[r2SCAN] ZrGa2 in Fd-3m: net spin moment = 0.0 Bohr magnetons per atom
[PBEsol] Sb2SiO5 in C2/c: net spin moment = 0.0 Bohr magnetons per atom
[r2SCAN+rVV10] LiIO₂F₂ in Cmcm: net spin moment = 0.0 Bohr magnetons per atom
[r2SCAN+rVV10] Zr₂NCl₂ in R-3m: net spin moment = 0.0 Bohr magnetons per atom
[r2SCAN] Ce₄MgRh₆Ge₆ in Im-3m (remark: the magnetic order is undecided): net spin moment = 0.2 Bohr magnetons per atom
[r2SCAN+D4] YHI₂ in P3m1: net spin moment = 0.0 Bohr magnetons per atom
[r2SCAN] Be₂B₂O₃ in I4₁/amd: net spin moment = 0.0 Bohr magnetons per atom
[r2SCAN] Rb₄SrZnO₄ in I222: net spin moment = 0.0 Bohr magnetons per atom